Task: estimate the r2SCAN+rVV10 result for TeS₂ (C2, no. 5).
Answer: volume 27.0 Å³/atom

Task: estimate the r²SCAN result for Zr₂Ni₃AgAl₂ (P3m1, no. 156).
Answer: volume 15.5 Å³/atom